Computed values

DFT (PBE) predicts that a sheet of NbSSe (in-plane uniaxial ε = +3%, ⊥ shortest lattice translation) (remark: doubtful) has an electron work function of 5.76 eV. DFT (PBE) gives a sheet of ZrSnSe4 (on the lattice of ZrSnS4) an electron work function of 5.59 eV. DFT (r2SCAN) gives a sheet of TaMoSe4 (ΔL/L0 = +2% along the in-plane direction orthogonal to a shortest lattice vector, other dimensions clamped) an electron work function of 5.63 eV. DFT (r2SCAN) predicts that a sheet of SrHfTe6 (remark: doubtful) has an electron work function of 4.38 eV. DFT (r2SCAN) gives a sheet of WReS4 (remark: doubtful: the cell may not be fully relaxed) an electron work function of 4.31 eV. DFT (r2SCAN) predicts that a sheet of Sn2S2SeTe (remark: doubtful: the cells may differ in a second way, such as a distortion that only some of them made, so their differences needn't come from the stated change) has an electron work function of 5.19 eV. DFT-LDA gives a sheet of GeSSe (biaxial in-plane strain ε = -1.5%) (remark: doubtful: the k-mesh, or the interpolation on it, may be too coarse) an electron work function of 5.78 eV. DFT (PBE) predicts that a sheet of HfTiMoS6 (in the unit cell of HfSnMoS6) has an electron work function of 5.91 eV.